Simulation summary

compound & case & functional & remark & thermodynamically stable charge state with E_F at the valence band maximum of amorphous ZrO2 [e] & stable charge state at the CBM of amorphous ZrO2 [e] \\
\hline
vacant O site near the boundary between non-crystalline ZrO2 and non-crystalline Al2O3 & interface 1, depth 3.0 Å into a-Al2O3, 3 aluminum neighbors & TASK & one site in one model; shallow levels aren't counted; a lower structure may be missing & 2 & 0.00 \\